Formula, Case, Theory, Remark, ¹⁷O C_Q [MHz]
amorphous InGaZnO4 of low density (5.53 g/cm³), "O atom (bonded to 3 Ga; 2.42 Å from the defect) at an O vacancy holding two H (charge 0; as two H on metals; the missing O was bonded to 1 In, 1 Ga and 1 Zn; nearest metals Zn at 2.6 Å, In at 2.6 Å, Ga at 2.7 Å, Zn at 2.9 Å and Zn at 3.2 Å)", LAK on r²SCAN geometries, "such values missed their lab check; a learned potential made the glass; the sign means little, as η is near 1", 4.31